Calculated properties

compound, symmetry, case, method, CQ(⁸⁷Sr) [MHz], ηQ, N↑ − N↓ in the atom's Voronoi cell [electrons], s-orbital spin population in the atom's PAW sphere [electrons], Nd↑ − Nd↓ in the atom's PAW sphere [electrons], atomic f spin population ρf (PAW sphere) [electrons]
HfZrO4, Pc, "C on O's site next to Sr on Hf's site, polar orthorhombic phase, Hf and Zr in alternate (001) planes, charge -1, spin 1/2, on the O site with 2 Hf and 1 Zr at a mean 2.11 Å, about C1 symmetry, nucleus: Sr with 7 O at 2.36 to 3.06 Å and 1 C at 2.61 Å, part of the defect, 2.61 Å from the atom with the most spin", HSE06, -61.8, 0.68, 0.009, -0.002, 0.005, 0.001